monoclinic Pb6SSeTe4 (Cm) by GFN1-xTB (tight binding) => Hill shear modulus 30.51 GPa, isotropic Young's modulus in the Voigt–Reuss–Hill (VRH) scheme 80.53 GPa, Poisson's ratio (Hill) 0.320, longitudinal wave velocity of the polycrystalline aggregate 3.557 km/s, aggregate shear-wave velocity V_S 1.831 km/s, Debye temperature from elastic constants 200.2 K
FeSi2C6P6 (P-31m) by rVV10 => Hill shear modulus 16.98 GPa, isotropic Young's modulus in the Voigt–Reuss–Hill (VRH) scheme 43.24 GPa, Poisson's ratio (Hill) 0.273, longitudinal wave velocity of the polycrystalline aggregate 4.969 km/s, aggregate shear-wave velocity V_S 2.776 km/s
MgMnRh2 (Fm-3m), on the lattice of MgTaRh2 by PET-OMat-S (machine-learned potential) => Hill shear modulus 41.65 GPa, isotropic Young's modulus in the Voigt–Reuss–Hill (VRH) scheme 107.1 GPa, single-crystal elastic constant C11 115.4 GPa, single-crystal elastic constant C12 67.51 GPa, single-crystal elastic constant C44 60.37 GPa, Poisson's ratio (Hill) 0.286
TiW3C2N2 (P3m1) by PET-OMat-S (machine-learned potential) => Hill shear modulus 204.9 GPa, isotropic Young's modulus in the Voigt–Reuss–Hill (VRH) scheme 508.5 GPa, single-crystal elastic constant C11 585.0 GPa, single-crystal elastic constant C12 194.1 GPa, single-crystal elastic constant C13 171.1 GPa, single-crystal elastic constant C33 708.5 GPa
zinc-blende strontia by rigid-ion Morse (force field) => Hill shear modulus 5.30 GPa, isotropic Young's modulus in the Voigt–Reuss–Hill (VRH) scheme 15.35 GPa, energy difference ΔE vs. the rock salt (B1) structure 288.6 meV per atom, Poisson's ratio (Hill) 0.447, longitudinal wave velocity of the polycrystalline aggregate 3.863 km/s, aggregate shear-wave velocity V_S 1.196 km/s; vs lab value: SrO (Fm-3m): shear modulus 58.7 GPa (300 K, Hill average of single-crystal elastic constants), Young's modulus 146.9 GPa (240 K, Hill average of single-crystal elastic constants), longitudinal speed of sound 5.674 km/s (300 K, Hill average of single-crystal elastic constants); SrO (cubic, Fm-3m): Poisson's ratio 0.21 (293 K, polycrystal average from single-crystal data); SrO (rock salt, Fm-3m): transverse speed of sound 3.423 km/s (single crystal, 298 K, Hill average from single-crystal constants, ultrasonic pulse)
orthorhombic Y4AuAsSe2 (Imma) by PET-OMAD-S (machine-learned potential) => Hill shear modulus 34.17 GPa, isotropic Young's modulus in the Voigt–Reuss–Hill (VRH) scheme 89.48 GPa, highest zone-center phonon frequency of the computed cell 203.9 cm⁻¹, total-energy difference E − E(ordered P2/m) 9.562 meV per atom, Poisson's ratio (Hill) 0.309, longitudinal wave velocity of the polycrystalline aggregate 4.250 km/s
rhombohedral BaSrPBr (R3m) by N12 => Hill shear modulus 17.14 GPa, isotropic Young's modulus in the Voigt–Reuss–Hill (VRH) scheme 43.15 GPa, single-crystal elastic constant C11 58.18 GPa, single-crystal elastic constant C12 18.15 GPa, single-crystal elastic constant C13 18.34 GPa
trigonal Cs2CeI6 (P-3m1) by DFT-PBEsol => Hill shear modulus 3.93 GPa, isotropic Young's modulus in the Voigt–Reuss–Hill (VRH) scheme 10.49 GPa, single-crystal elastic constant C11 20.91 GPa, single-crystal elastic constant C12 8.02 GPa, single-crystal elastic constant C13 5.28 GPa
orthorhombic B4P3As (Amm2), lattice fixed to that of B4P3Sb by DFT-r2SCAN => Hill shear modulus 142.8 GPa, isotropic Young's modulus in the Voigt–Reuss–Hill (VRH) scheme 304.2 GPa, Poisson's ratio (Hill) 0.065, longitudinal wave velocity of the polycrystalline aggregate 9.608 km/s, aggregate shear-wave velocity V_S 6.554 km/s
MnFe5CoGe (P2/m), P2/m order with 32% unlike pairs by SevenNet-0 (machine-learned potential) => Hill shear modulus 38.40 GPa, isotropic Young's modulus in the Voigt–Reuss–Hill (VRH) scheme 105.7 GPa, highest zone-center phonon frequency of the computed cell 251.8 cm⁻¹, total-energy difference E − E(ordered Pm) 0.227 meV per atom, Poisson's ratio (Hill) 0.376, longitudinal wave velocity of the polycrystalline aggregate 4.838 km/s
triclinic Mg2Ge2SbPAs2 (P1) by SevenNet-0 (machine-learned potential) => Hill shear modulus 13.14 GPa, isotropic Young's modulus in the Voigt–Reuss–Hill (VRH) scheme 35.97 GPa, Poisson's ratio (Hill) 0.369, longitudinal wave velocity of the polycrystalline aggregate 3.997 km/s, aggregate shear-wave velocity V_S 1.823 km/s, Debye temperature from elastic constants 206.3 K
hexagonal CsPo (P6_3/mmc) by DFT-PBEsol => Hill shear modulus 6.85 GPa, isotropic Young's modulus in the Voigt–Reuss–Hill (VRH) scheme 17.80 GPa, Poisson's ratio (Hill) 0.300, longitudinal wave velocity of the polycrystalline aggregate 2.125 km/s, aggregate shear-wave velocity V_S 1.135 km/s, Debye temperature from elastic constants 100.2 K
tetragonal GdAg2In (P4/mmm), P4/mmm site ordering, fraction of unlike pairs = 67% by PET-OMat-S (machine-learned potential) => Hill shear modulus 13.44 GPa, isotropic Young's modulus in the Voigt–Reuss–Hill (VRH) scheme 37.40 GPa, highest zone-center phonon frequency of the computed cell 129.5 cm⁻¹, total-energy difference E − E(ordered Fm-3m) 137.5 meV per atom, Poisson's ratio (Hill) 0.392
Mn14FeCo (P4/mmm) by MACE-MPA-0 (machine-learned potential) => Hill shear modulus 71.18 GPa, isotropic Young's modulus in the Voigt–Reuss–Hill (VRH) scheme 183.2 GPa, single-crystal elastic constant C11 273.3 GPa, single-crystal elastic constant C12 30.72 GPa, single-crystal elastic constant C13 120.2 GPa, single-crystal elastic constant C33 200.0 GPa
SC16 aluminium arsenide by GFN1-xTB (tight binding) => Hill shear modulus 35.49 GPa, isotropic Young's modulus in the Voigt–Reuss–Hill (VRH) scheme 90.50 GPa, single-crystal elastic constant C11 115.7 GPa, single-crystal elastic constant C12 42.68 GPa, single-crystal elastic constant C44 34.82 GPa, Poisson's ratio (Hill) 0.275; vs lab value: AlAs (F-43m): shear modulus 42.4 GPa, Young's modulus 116 GPa, Poisson's ratio 0.27
NiCu3Al3 (R3m) by EAM (force field) (remark: doubtful: it relaxed to a cell whose proportions differ from the given one's by over 8%) => Hill shear modulus 24.82 GPa, isotropic Young's modulus in the Voigt–Reuss–Hill (VRH) scheme 67.77 GPa, single-crystal elastic constant C11 124.4 GPa, single-crystal elastic constant C12 64.12 GPa, single-crystal elastic constant C13 58.00 GPa, single-crystal elastic constant C33 147.4 GPa
rhombohedral BaRa2Ga3Si3H3 (R3) by PET-MAD-S 1.6 (machine-learned potential) => Hill shear modulus 29.10 GPa, isotropic Young's modulus in the Voigt–Reuss–Hill (VRH) scheme 71.65 GPa, single-crystal elastic constant C11 95.50 GPa, single-crystal elastic constant C12 18.37 GPa, single-crystal elastic constant C13 28.00 GPa, single-crystal elastic constant C33 63.74 GPa
orthorhombic Mo4Al3 (Fmmm) by EAM (force field) (remark: doubtful: it relaxed to a cell whose proportions differ from the given one's by over 8%) => Hill shear modulus 43.54 GPa, isotropic Young's modulus in the Voigt–Reuss–Hill (VRH) scheme 115.0 GPa, Poisson's ratio (Hill) 0.320, longitudinal wave velocity of the polycrystalline aggregate 4.989 km/s, aggregate shear-wave velocity V_S 2.566 km/s, Debye temperature from elastic constants 334.9 K
Y2Zn2Cu (C2/m) by PET-OMat-S (machine-learned potential) => Hill shear modulus 18.97 GPa, isotropic Young's modulus in the Voigt–Reuss–Hill (VRH) scheme 51.90 GPa, Poisson's ratio (Hill) 0.368, longitudinal wave velocity of the polycrystalline aggregate 3.918 km/s, aggregate shear-wave velocity V_S 1.792 km/s, Debye temperature from elastic constants 218.2 K
trigonal In2AlP2As (P3m1) by PET-OMAD-S (machine-learned potential) => Hill shear modulus 30.47 GPa, isotropic Young's modulus in the Voigt–Reuss–Hill (VRH) scheme 79.12 GPa, single-crystal elastic constant C11 111.7 GPa, single-crystal elastic constant C12 44.98 GPa, single-crystal elastic constant C13 37.59 GPa, single-crystal elastic constant C33 125.4 GPa
cubic barium titanium oxide (BaTiO3) (Pm-3m), lattice fixed to that of BaTaO3 by DFT-r2SCAN => Hill shear modulus 94.58 GPa, isotropic Young's modulus in the Voigt–Reuss–Hill (VRH) scheme 227.9 GPa, single-crystal elastic constant C11 222.5 GPa, single-crystal elastic constant C12 81.67 GPa, single-crystal elastic constant C44 115.2 GPa; vs lab value: unstrained BaTiO3 (cubic, Pm-3m): Young's modulus 120 GPa (ceramic, above Tc), C11 214 GPa, C12 140 GPa, C44 108 GPa (single crystal, paraelectric phase); unstrained BaTiO3 (tetragonal, P4mm): shear modulus 67 GPa (polycrystal, 293 K, isotropic average from single-crystal data)
tetragonal FeRh3Ni3 (I4mm) by PET-OMat-S (machine-learned potential) => Hill shear modulus 91.48 GPa, isotropic Young's modulus in the Voigt–Reuss–Hill (VRH) scheme 237.6 GPa, single-crystal elastic constant C11 334.2 GPa, single-crystal elastic constant C12 108.2 GPa, single-crystal elastic constant C13 163.1 GPa, single-crystal elastic constant C33 240.3 GPa
monoclinic CdHgZn2S4 (Pm), lattice fixed to that of CdHgZn2Se4 by SevenNet-l3i5+D3(BJ) (machine-learned potential) => Hill shear modulus 20.31 GPa, isotropic Young's modulus in the Voigt–Reuss–Hill (VRH) scheme 49.95 GPa, Poisson's ratio (Hill) 0.230, longitudinal wave velocity of the polycrystalline aggregate 3.542 km/s, aggregate shear-wave velocity V_S 2.098 km/s, Debye temperature from elastic constants 234.3 K
Pb4Sn2STe5 (P3m1) by DFT-PBEsol => Hill shear modulus 27.63 GPa, isotropic Young's modulus in the Voigt–Reuss–Hill (VRH) scheme 69.35 GPa, single-crystal elastic constant C11 81.68 GPa, single-crystal elastic constant C12 24.20 GPa, single-crystal elastic constant C13 36.35 GPa
trigonal Al6N2P3As (P3m1) by DFT-r2SCAN => Hill shear modulus 50.35 GPa, isotropic Young's modulus in the Voigt–Reuss–Hill (VRH) scheme 130.1 GPa, single-crystal elastic constant C11 163.9 GPa, single-crystal elastic constant C12 74.37 GPa, single-crystal elastic constant C13 59.46 GPa, single-crystal elastic constant C33 226.6 GPa
triclinic C10H8BCl2N2 (P-1) by r²SCAN+D3(BJ) => Hill shear modulus 5.16 GPa, isotropic Young's modulus in the Voigt–Reuss–Hill (VRH) scheme 13.53 GPa, Poisson's ratio (Hill) 0.311
tetragonal Mg2SiTe4 (I-42m) by DFT-r2SCAN => Hill shear modulus 10.68 GPa, isotropic Young's modulus in the Voigt–Reuss–Hill (VRH) scheme 28.07 GPa, single-crystal elastic constant C11 39.09 GPa, single-crystal elastic constant C12 14.21 GPa, single-crystal elastic constant C13 22.60 GPa
monoclinic Be2Sn2P3Bi (C2) by PET-OMAD-S (machine-learned potential) => Hill shear modulus 36.44 GPa, isotropic Young's modulus in the Voigt–Reuss–Hill (VRH) scheme 92.34 GPa, Poisson's ratio (Hill) 0.267, longitudinal wave velocity of the polycrystalline aggregate 4.632 km/s, aggregate shear-wave velocity V_S 2.612 km/s, Debye temperature from elastic constants 310.3 K
tetragonal KNaCu2C4 (P4/mmm) by SevenNet-0 (machine-learned potential) => Hill shear modulus 18.52 GPa, isotropic Young's modulus in the Voigt–Reuss–Hill (VRH) scheme 47.92 GPa, single-crystal elastic constant C11 33.90 GPa, single-crystal elastic constant C12 17.18 GPa, single-crystal elastic constant C13 -6.65 GPa, single-crystal elastic constant C33 413.3 GPa
rhombohedral ScIn2Al2N5 (R3m) by PET-OMat-S (machine-learned potential) => Hill shear modulus 61.97 GPa, isotropic Young's modulus in the Voigt–Reuss–Hill (VRH) scheme 162.5 GPa, single-crystal elastic constant C11 239.5 GPa, single-crystal elastic constant C12 94.78 GPa, single-crystal elastic constant C13 80.58 GPa, single-crystal elastic constant C33 306.6 GPa
tetragonal LiCu8 (I4/mmm) by SevenNet-l3i5 (machine-learned potential) => Hill shear modulus 41.24 GPa, isotropic Young's modulus in the Voigt–Reuss–Hill (VRH) scheme 112.2 GPa, single-crystal elastic constant C11 208.3 GPa, single-crystal elastic constant C12 75.25 GPa, single-crystal elastic constant C13 117.9 GPa, single-crystal elastic constant C33 162.0 GPa
orthorhombic SbN2F5 (Immm) by rev-vdW-DF2 => Hill shear modulus 8.72 GPa, isotropic Young's modulus in the Voigt–Reuss–Hill (VRH) scheme 22.08 GPa, Poisson's ratio (Hill) 0.267